## In8AuAg (C222)
PBEsol results
volume per atom: 24 Å^3/atom

## PtTi2Se6 (C2/m), under 4.5 GPa pressure
rVV10 results
calculated band gap Eg: 0.0 eV

## NbHf2CrN4 (C2/m)
BLYP results
DOS near EF (about ±0.2 eV): 0.426 states/eV per atom
spin polarization P close to the Fermi level: 18.80 %
max. atomic spin moment ms: 2.203 Bohr magnetons

## HgBi2O4 (C2/m)
r²SCAN results
formation energy per atom: -1.0 eV/atom

## Co2P (I4/mmm)
SevenNet-l3i5 (machine-learned potential) results
Debye temperature ΘD from the average sound velocity: 457.4 K

## GaPd3 (Pm-3m)
WC results
DOS near EF (about ±0.2 eV): 0.855 states/eV per atom
average Fermi velocity: 3.365 10⁵ m/s
Hill shear modulus: 51.90 GPa
aggregate Young's modulus Y (VRH): 142.8 GPa
C11: 225.8 GPa
C12: 173.6 GPa

## C14H9I (Pnma), under 6 GPa pressure
vdW-DF3-opt1 results
electron effective mass: 0.71 m_e

## Sn3S2Te4 (P3m1), [11-20] axis strained uniaxially by +3%
HSE06+D3(BJ) results
calculated band gap Eg: 0.0 eV

## TiCoNiZn (F-43m)
HSEsol results
softest optical mode frequency at q = 0 (negative if unstable): 202.7 cm⁻¹

## VMnInBr6 (P312)
PBEsol+DMFT results
largest screened d-shell local moment in the paramagnetic phase: 4.778 Bohr magnetons
largest instantaneous d-shell moment m_inst: 4.803 Bohr magnetons

## NbSiSe (P4/nmm), (001)-plane biaxial strain: +1.6%
HSE06+D3(BJ) results
calculated band gap Eg: 0.0 eV

## Cu4CdO5 (I4/mmm)
PBEsol results
formation energy per atom: -0.6 eV/atom

## SnGa3Y4 (Pmm2)
PET-OMat-S (machine-learned potential) results
softest optical mode frequency at q = 0 (negative if unstable): 47.49 cm⁻¹

## ZnCu2GeS3Te (P1), under 6 GPa pressure
r²SCAN results
volume per atom: 19 Å^3/atom

## CaNiF6 (R-3)
PET-OMAD-S (machine-learned potential) results
Hill shear modulus: 16.59 GPa
aggregate Young's modulus Y (VRH): 39.25 GPa
C11: 38.93 GPa
C12: -1.77 GPa
C13: 18.71 GPa
C33: 55.41 GPa

## GaCuOSe (P3m1), under 5 GPa pressure
r²SCAN results
dilatation ΔV/V: -5.657 %

## Ga2ZnTi5 (I4/mmm)
r²SCAN results
formation energy per atom: -0.3 eV/atom

## ZnSnSSe (R3m)
PBEsol results
electron effective mass: 0.48 m_e

## LiTiIrSn (F-43m)
r²SCAN results
electron effective mass: 0.89 m_e

## CsRb3Gd4O8 (R-3m)
HSE06 results
formation energy per atom: -2.7 eV/atom

## Al5Sb3Se3 (Pmm2), [010] axis strained by +2.4%, remaining dimensions unchanged
SevenNet-l3i5 (machine-learned potential) results
E_strain: 3.206 meV atom⁻¹
uniaxial tensile stress (negative in compression): 1.416 GPa

## tantalum(V) oxide (Ta2O5) (C2/m), (010)-plane biaxial strain: -1.5%
SevenNet-l3i5 (machine-learned potential) results
E_strain: 3.229 meV atom⁻¹
average in-plane stress (tensile positive): -1.859 GPa

## TiBa3O5 (P-43m)
HSE06 results
calculated min. direct gap: 3.645 eV
Hill shear modulus: 21.34 GPa
aggregate Young's modulus Y (VRH): 58.41 GPa
C11: 96.31 GPa
C12: 63.19 GPa
C44: 25.28 GPa

## Ni2Mn (C2/m), [010] axis strained by +2.25%, remaining dimensions unchanged
PBEsol results
net magnetization: 0.0 μ_B/atom